Simulation summary

Q: What does HISS give for oxygen vacancy occupied by one hydrogen atom in low-density amorphous InGaZnO4 (ρ = 4.75 g/cm³) (mean of the values at the individual sites) (remark: a learned potential made the glass; not checked against measurements; leaves out levels buried in the valence band, so may be too shallow; some of its traps are shallow in r2SCAN, and may ionise in a larger cell)?
A: The occupied defect Kohn–Sham eigenvalue relative to the CBM, charge -1 is -1.14 eV.

Task: estimate the ωB97M-V without VV10//ωB97X-D3(BJ) result for gaseous AlFBr2 (name: dibromofluoroaluminium) (remark: not checked against measurements).
Answer: isotropic static electronic polarizability 9.56 Å3

Q: What does rev-vdW-DF2 give for the splitting of surface-bound Al(CH3CH(CH2)CH3) into Al and CH3CH(CH2)CH3 adsorbates on a RuAl(100) slab terminated by a layer of aluminum (remark: this method missed its lab check)?
A: The activation energy from the adsorbed reactant is 0.13 eV.

Task: estimate the rev-vdW-DF2 result for breakdown of Al(CH2CHCH2)I already adsorbed on Al/Ir-terminated IrAl(110) into AlI* and CH2CHCH2* (remark: this method puts whole depositions too far uphill).
Answer: ΔE_r (each adsorbed species calculated separately) -0.44 eV

Q: What does a collision-limit estimate on ωB97M(2)//PBE0-D3(BJ) give for the gas-phase reaction ZrF4(PMe3) → ZrF4 + PMe3 (remark: not checked against measurements)?
A: The upper bound on log10(k∞/s⁻¹) at 200 °C is 8.6, the upper bound on log10(k∞/s⁻¹) at 300 °C is 10.2 and the upper bound on log10(k∞/s⁻¹) at 400 °C is 11.3.

Task: estimate the ωB97M-V//ωB97X-D3(BJ) result for the gas-phase dissociative electron attachment e⁻ + Zr(OtBu) → Zr⁻ + OtBu (remark: not checked against measurements; an atom's spin-orbit lowering may be too small).
Answer: thermodynamic threshold (T = 0 K) 4.59 eV

Q: What does detailed balance with unit sticking on rev-vdW-DF2 give for CH3C(CH2)OH/CoAl(110) with mixed Al/Co termination (remark: this method missed its lab check on binding energies)?
A: The common logarithm of the desorption rate coefficient k_des in s⁻¹ at 200 °C is 1.9, the common logarithm of the desorption rate coefficient k_des in s⁻¹ at 300 °C is 4.8 and the common logarithm of the desorption rate coefficient k_des in s⁻¹ at 400 °C is 6.8.

Task: estimate the LAK on r2SCAN geometries result for an O atom (bonded to 3 Ga; 3.92 Å from the defect) at interstitial H (charge +1; as a hydroxyl; nearest metals Ga at 2.4 Å, Ga at 2.5 Å, In at 2.6 Å, In at 2.9 Å and In at 3.1 Å) in a-In-Ga-O (cation ratio In:Ga = 1:2) (remark: such values missed their lab check; a learned potential made the glass).
Answer: electric quadrupole coupling constant C_Q of the O-17 nucleus 4.17 MHz